Crystal	Theory	Volume [Å³/atom]
L11 PtPd	PBEsol	15